Simulation summary

r²SCAN+rVV10 run on bare (111) face of copper, isopropanol adsorbed, 0.88 nm² cell finished: nearest-neighbour distance from the molecule's O to surface Cu = 2.18 Å, total Bader charge of the adsorbed molecule = 0.00 e